First-principles data

Task: estimate the RPBE//rev-vdW-DF2 result for the reaction H2* + F* → HF* + H* on Ru/Si-terminated CsCl-type RuSi(110).
Answer: Ea relative to separately adsorbed reactants 1.04 eV

Task: estimate the rev-vdW-DF2 result for the surface reaction between Zn(C₂H₅)₂* and MoOF₄* giving Zn(C₂H₅)₂F* and MoOF₃* on molybdenum (110) (remark: this method missed its lab check; the barrier may be too low, as DFT didn't follow the whole path).
Answer: Ea relative to separately adsorbed reactants 0.28 eV

Task: estimate the optB88-vdW//rev-vdW-DF2 result for the surface reaction Ti(N(CH₃)₂)2Cl₂(ads) + Al(CH₃)₃(ads) → Ti(N(CH₃)₂)2Cl(ads) + Al(CH₃)₃Cl(ads) on aluminum-terminated Al₃Ti(110) (remark: the same calculation in rev-vdW-DF2 missed its lab check; only an estimate, as no saddle converged).
Answer: Ea relative to separately adsorbed reactants 0.69 eV

Task: estimate the rev-vdW-DF2 result for the surface reaction H₂* + Cl* → HCl* + H* on the Al-terminated Al₃Ta(110) surface (remark: this method missed its lab check; the top lies below the separated reactants or products).
Answer: Ea relative to separately adsorbed reactants 1.44 eV

Q: What does r2SCAN+rVV10//rev-vdW-DF2 give for CH₃CH₂C(O)CHCCHC* + O* → CH₃CH₂C(O)CHCCC* + OH* on Ir(211) (remark: the same calculation in rev-vdW-DF2 missed its lab check)?
A: The Ea relative to separately adsorbed reactants is 2.38 eV.

Q: What does rev-vdW-DF2 give for the reaction NH3* + F* → NH2* + HF* on Rh(111) precovered with 6.0 N per nm² (lateral cell area: 1.01 nm²) (remark: this method missed its lab check on clean surfaces' barriers; the layer has a lower arrangement that the search missed; a lower minimum lies just before the saddle)?
A: The Ea relative to separately adsorbed reactants is 0.92 eV.

Task: estimate the r2SCAN+rVV10//rev-vdW-DF2 result for the surface reaction Hf(NH)Cl₄(ads) + H(ads) → Hf(NH)Cl₃(ads) + HCl(ads) on Hf/N-terminated HfN(100) (remark: the same calculation in rev-vdW-DF2 missed its lab check; the program warned about an electronic state; only an estimate, as no saddle converged; a reactant or product has no intact minimum).
Answer: Ea relative to separately adsorbed reactants 3.11 eV

Task: estimate the RPBE//rev-vdW-DF2 result for AlH(CH₃)₂Cl* + Cu* → Al(CH₃)₂Cl* + CuH* on Al-terminated θ-CuAl₂(001) (remark: an adsorbate has partly split; the surface itself rearranges).
Answer: Ea relative to separately adsorbed reactants 0.47 eV

Task: estimate the r2SCAN+rVV10//rev-vdW-DF2 result for the reaction RuCp2* + H* → Ru(Cp)* + CpH* on Ru(0001) precovered with 7.5 H per nm² (lateral cell area: 1.59 nm²) (remark: the same calculation in rev-vdW-DF2 missed its lab check on clean surfaces' barriers; the path may rise further; only an estimate, as no saddle converged).
Answer: Ea relative to separately adsorbed reactants 2.11 eV

Task: estimate the optB88-vdW//rev-vdW-DF2 result for the reaction MoH2Cp2* + H* → MoHCp2* + H2* on Si-terminated Mo3Si(110) (remark: the same calculation in rev-vdW-DF2 missed its lab check).
Answer: Ea relative to separately adsorbed reactants 0.22 eV

Task: estimate the optB88-vdW//rev-vdW-DF2 result for the surface reaction NH₃* + F* → NH₂* + HF* on the Si-terminated CoSi₂(111) surface (remark: the same calculation in rev-vdW-DF2 missed its lab check; a lower minimum lies just before the saddle).
Answer: Ea relative to separately adsorbed reactants 1.24 eV

Task: estimate the rev-vdW-DF2 result for CHCHCHCHCHO* + O* → CHCHCHCCHO* + OH* on Cu(111) (remark: this method missed its lab check).
Answer: Ea relative to separately adsorbed reactants 0.93 eV

Q: What does optB88-vdW//rev-vdW-DF2 give for the HI* + O* → OH* + I* step on the Si-terminated (112) facet of tetragonal MoSi₂ (remark: the same calculation in rev-vdW-DF2 missed its lab check; the surface itself rearranges)?
A: The Ea relative to separately adsorbed reactants is 0.01 eV.

Task: estimate the r2SCAN+rVV10//rev-vdW-DF2 result for the conversion of adsorbed AlH(CH₃)₂ and adsorbed RhF₆ into adsorbed AlH(CH₃)₂F and adsorbed RhF₅ on Al/Rh-terminated RhAl(110) (remark: the same calculation in rev-vdW-DF2 missed its lab check; a bond is so stretched that an adsorbate may be little more than its pieces; only an estimate, as no saddle converged; the top lies below the separated reactants or products).
Answer: Ea relative to separately adsorbed reactants -0.10 eV

Task: estimate the r2SCAN+rVV10//rev-vdW-DF2 result for the reaction H2O* + O* → 2 OH* on Sc/Si-terminated ScSi(010) (axes c < a < b) (remark: the same calculation in rev-vdW-DF2 missed its lab check; the program warned about an electronic state; a lower minimum lies just before the saddle; the top lies below the separated reactants or products).
Answer: Ea relative to separately adsorbed reactants -0.24 eV

Q: What does optB88-vdW//rev-vdW-DF2 give for the reaction Co(EtCp)* + H* → Co* + EtCpH* on Co(0001) (EtCpH: 1-ethylcyclopentadiene) (remark: the same calculation in rev-vdW-DF2 missed its lab check; only an estimate, as no saddle converged)?
A: The Ea relative to separately adsorbed reactants is 2.12 eV.

Q: What does RPBE//rev-vdW-DF2 give for the reaction H2* + Cl* → HCl* + H* on Si/Ti-terminated C54-TiSi2(131) (axes a < b < c) (remark: freeing the products takes more than this barrier; a reactant or product has no intact minimum)?
A: The Ea relative to separately adsorbed reactants is 1.58 eV.

Task: estimate the optB88-vdW//rev-vdW-DF2 result for the reaction ZrI4* + H* → ZrI3* + HI* on Si-terminated ZrSi2(021) (axes c < a < b) (remark: the same calculation in rev-vdW-DF2 missed its lab check; the saddle is mainly another motion than the bond's breaking).
Answer: Ea relative to separately adsorbed reactants 1.88 eV

Task: estimate the r2SCAN+rVV10//rev-vdW-DF2 result for the reaction H2* + F* → HF* + H* on Al-terminated γ-TiAl(110) (remark: the same calculation in rev-vdW-DF2 missed its lab check; only an estimate, as no saddle converged; the slab's lower magnetic state isn't used).
Answer: Ea relative to separately adsorbed reactants 1.18 eV

Q: What does RPBE//rev-vdW-DF2 give for the reaction Ta(NH)I5* + H* → Ta(NH)I4* + HI* on N-terminated ε-TaN(10-11) (remark: a pose with a barely broken bond is lower; the barrier may be far too high, as the path may not begin at the reactant's lowest pose; probably too high; only an estimate, as no saddle converged)?
A: The Ea relative to separately adsorbed reactants is 1.54 eV.

Task: estimate the rev-vdW-DF2 result for WOCl₄* + B* → WOCl₃* + BCl* on W(110) (remark: this method missed its lab check; the barrier may be far too high, as the path may not begin at the reactant's lowest pose).
Answer: Ea relative to separately adsorbed reactants 0.63 eV

Q: What does RPBE//rev-vdW-DF2 give for the reaction Si3H8* + Cl* → SiH3SiH2SiH2* + HCl* on Ni/Si-terminated NiSi(010) (axes b < a < c) (remark: an adsorbate has partly split)?
A: The Ea relative to separately adsorbed reactants is 1.41 eV.

Task: estimate the r2SCAN+rVV10//rev-vdW-DF2 result for SiCH₃* + H* → CH₄* + Si* on an Si-terminated TaSi₂(101̄2) slab (remark: the same calculation in rev-vdW-DF2 missed its lab check).
Answer: Ea relative to separately adsorbed reactants 2.38 eV

Task: estimate the RPBE//rev-vdW-DF2 result for the reaction RuF* + H* → Ru* + HF* on Al-terminated RuAl(100) (remark: an earlier saddle may be higher).
Answer: Ea relative to separately adsorbed reactants 1.43 eV